PBEsol ΔSCF on r2SCAN+rVV10 geometries predicts that a surface Hf atom (bonded to 6 O, and to I of the adsorbate; 3.3 Å below the adsorbate-free surface's top heavy atom) beside intact adsorbed EtI on a-HfO2 functionalized with OH at 6.7 groups/nm² (coverage 0.84 per nm²) (remark: its lab check passed, but had no case like this; one small patch, and a learned potential made the glass; its calibration, in a metal, may not carry over; less sure for a transition metal in a compound) has a Hf 4f7/2 core-level binding energy (CLBE, from the surface's pre-adsorption vacuum level, aligned to one measured peak) of 20.40 eV.